Cl17 P1 W6 (Imm2), neutral vacancy on the Cl sublattice (V_Cl) (site 6 of 8), 24-atom supercell; rVV10 (remark: doubtful: the cells may be in different spin or electronic states, so their differences needn't come from the stated change); calculated largest spacing between adjacent energy levels near the Fermi level 0.265 eV; calculated gap between the highest occupied and lowest unoccupied levels 0.241 eV
At6 Rb2 Te1 (I4/m), neutral Te-on-At antisite defect (Te_At) (5-fold site), 36-atom supercell; M08-HX (remark: doubtful); calculated largest spacing between adjacent energy levels near the Fermi level 3.092 eV
Ba9 K9 Sb8 Te1 (R3m), pair in the far arrangement; r²SCAN; calculated largest spacing between adjacent energy levels near the Fermi level 0.985 eV; calculated gap between the highest occupied and lowest unoccupied levels 0.000 eV
Al3 Ga2 In2 N7 (Cm), neutral Ga-on-Al antisite defect (Ga_Al) (site 1 of 3), 28-atom supercell; M05; calculated largest spacing between adjacent energy levels near the Fermi level 3.368 eV; calculated gap between the highest occupied and lowest unoccupied levels 3.368 eV
S3 Sn1 Sr1 (Cmcm), Sb substituting for S (Sb_S) (5-fold site), site fraction 1/18; evGW0@r2SCAN; calculated largest spacing between adjacent energy levels near the Fermi level 0.770 eV; calculated gap between the highest occupied and lowest unoccupied levels 0.770 eV
B1 SrO; TPSSh; calculated largest spacing between adjacent energy levels near the Fermi level 4.210 eV; calculated gap between the highest occupied and lowest unoccupied levels 4.210 eV; vs expt.: band gap = 5.8 eV
KPbIrH6 (P3m1), neutral K vacancy, 72-atom cell; B1WC; calculated largest spacing between adjacent energy levels near the Fermi level 0.939 eV; calculated gap between the highest occupied and lowest unoccupied levels 0.910 eV; total magnetization of the cell 1 μB; maximum local spin moment 0.141 μB
chalcopyrite CuAlS₂ (I4̄2d), Te substituting for Cu (Te_Cu), site fraction 1/8; SCAN+rVV10; calculated largest spacing between adjacent energy levels near the Fermi level 1.286 eV; calculated gap between the highest occupied and lowest unoccupied levels 0.223 eV; vs expt.: undoped CuAlS2 (chalcopyrite, I-42d): band gap = 3.5 eV